DFT results

crystal & symmetry & system & expt. & theory & remark & bulk modulus B [GPa] \\
\hline
PbHOBr & No. 186 & - & - & PBEsol & - & 41 \\
cesium zinc iodide (CsZn₂I₅) & #5 & - & - & HSE12+SOC & - & 6 \\
YPt$_{4}$Ag & No. 216 & - & - & PBEsol & - & 194 \\
CaScS$_{2}$ & No. 166 & - & - & PBEsol & - & 84 \\
MnNi$_{2}$Co & No. 139 & - & - & PBEsol & - & 200 \\
Zn$_{2}$SSe & No. 156 & - & - & SevenNet-l3i5 (machine-learned potential) & - & 62 \\
SrAu2ZnSn & F222 & F222 order & - & PET-OMat-S (machine-learned potential) & - & 56 \\
Sc$_{2}$ZrCo$_{3}$ & No. 123 & - & - & r2SCAN & doubtful & 112 \\
TaPdCuIn & No. 216 & - & - & vdW-DF-cx & - & 179 \\
Bi2OS2 & P4/nmm & - & - & r2SCAN+D3(BJ) & - & 71 \\
Ta$_{9}$Cu & No. 65 & - & - & PET-OMat-S (machine-learned potential) & - & 184 \\
ScHfLuTi$_{5}$ & No. 38 & - & - & MACE-MPA-0 (machine-learned potential) & - & 95 \\
Ti3MoC4 & I4/mmm & - & - & PET-OMAD-S (machine-learned potential) & - & 268 \\
V$_{7}$Co & No. 229 & - & - & PET-OMat-S (machine-learned potential) & - & 186 \\
Cd$_{5}$Mg$_{2}$Te$_{7}$ & No. 160 & - & - & MACE-MPA-0 (machine-learned potential) & - & 33 \\
C12H4F4Br2O2 & P-1 & - & - & rVV10 & - & 13 \\
CsCdCl2Br & P4/mmm & - & - & PET-OMAD-S+D3(BJ) (machine-learned potential) & - & 36 \\
PuSe & No. 221 & - & PuSe (Fm-3m): bulk modulus 98 GPa & vdW-DF2 & - & 57 \\
ZnY$_{2}$GeN$_{4}$ & No. 121 & - & - & N12 & - & 126 \\
FeMg$_{6}$Ge$_{2}$ & No. 189 & - & - & MACE-MPA-0 (machine-learned potential) & - & 51 \\
Zr$_{3}$CuP & No. 63 & - & - & PBEsol & - & 115 \\
Hf$_{2}$WSi$_{2}$Ge & No. 65 & - & - & PET-MAD-S 1.6 (machine-learned potential) & - & 149 \\
HgScAu & P-62m & - & - & PBEsol & - & 104 \\
TaNbInB & P-3m1 & on the lattice of TaNbInC & - & MACE-MPA-0 (machine-learned potential) & - & 177 \\